Calculated properties

| Crystal | Symmetry | System | Functional | Remark | Electron affinity χ [eV] | observed |
|---|---|---|---|---|---|---|
| Rb2MgHF3 | - | (100)-oriented slab, thickness ≈ 10 Å, indexed as {100} in the underlying tetragonal cell | SOGGA | - | 0.81 | - |
| PbTe | - | (11-20)-oriented slab, roughly 11 Å in thickness, outermost Pb sites occupied by Hg | r²SCAN | - | 4.38 | - |
| SnGe2 (110) | Imma | 11.9 Å film with H-terminated surfaces | HSE | - | 3.52 | - |
| Hg2SiS4 (100) | I-42m | 8.7 Å thick film | r²SCAN | - | 4.29 | - |
| Cd5S2SeTe2 (010) | Cm | 6.5 Å thick film | DFT-LDA | - | 4.22 | - |
| rutile SnO2 | P42/mnm | (101) surface, 10.7 Å film | HSE | - | 5.98 | SnO2 (P42/mnm): electron affinity = 4.3 eV |
| PBr5 (001) | Pbcm | 8.4 Å thick film | HISS+SOC | - | 3.92 | - |
| AsP3 | - | Se-for-As substitution (Se_{As}) in a sheet, 1 out of 12 | r²SCAN | doubtful | 4.50 | - |